- ZnGa6Al2 [P-6m2]: r²SCAN formation energy from the elements 0.13 eV atom⁻¹
- LaMn2C2 [Fddd]: r²SCAN largest magnetic moment from the spin density integrated over an atomic sphere 2.24 μB, energy change from the most favourable altermagnetic order to the most favourable competing order -135 meV per magnetic atom
- Zr2Ni2SnSb [I-42d]: r²SCAN NN Ni–Sb separation 2.63 angstrom, NN Zr–Ni separation 2.65 angstrom, NN Ni–Sn separation 2.66 angstrom
- AgGaGeO4 [I-4]: r²SCAN rate of change of the band gap with pressure -21.3 meV/GPa, calculated change in band gap per unit volumetric strain 1.59 eV, calculated V(∂Eg^dir/∂V) 0.43 eV, bulk modulus B 74.8 GPa
- Rb3Ac3HfO8 [R-3m]: r²SCAN electron effective mass for density of states calculations 0.53 mₑ, effective conduction band density of states (300 K) 9.7e+18 cm⁻³, gap to the next-higher conduction band 0.93 eV, effective mass of a hole (m*h) 1.3 mₑ, density of states effective mass of holes 2.4 mₑ, 300 K effective density of valence-band states NV 9.6e+19 cm⁻³
- Na2SnIr2S6 [C2/m]: r²SCAN electron effective mass 2.50 mₑ
- CaYRh4Sn2 [P-6m2]: r²SCAN worst-axis ρ0λ 38.7 ×10⁻¹⁶ Ω m²
- TiSn [Pnma]: r²SCAN intraband plasma frequency 1.67 eV, Fermi velocity vF (rms) 2.82 ×10⁵ m/s, product of electrical resistivity ρ and carrier mean free path λ 51.5 ×10⁻¹⁶ Ω m², ħω_p,min 1.58 eV, maximum Drude plasma frequency 1.76 eV, resistivity–mean free path product along the best axis 46.7 ×10⁻¹⁶ Ω m²